DFT results

K2PdH3 (space group Cmcm, orthorhombic) by r²SCAN+rVV10 → transport spin polarization (negative if minority spins dominate) 0.0 %, rms electron velocity at the Fermi level 5.86 10⁵ m/s, smallest principal plasma frequency 0.69 eV, ρ0λ 46.7 10⁻¹⁶ Ω m², product of bulk resistivity and mean free path along the most favourable axis 26.0 10⁻¹⁶ Ω m², resistivity × electron MFP, worst axis 326.1 10⁻¹⁶ Ω m²
YRuSi (space group Pnma, orthorhombic) by r²SCAN → transport spin polarization (negative if minority spins dominate) 0.0 %, smallest principal plasma frequency 2.02 eV, intraband plasma frequency maximised over crystal directions 3.80 eV, ρ0λ 16.9 10⁻¹⁶ Ω m², product of bulk resistivity and mean free path along the most favourable axis 11.5 10⁻¹⁶ Ω m², resistivity × electron MFP, worst axis 30.6 10⁻¹⁶ Ω m²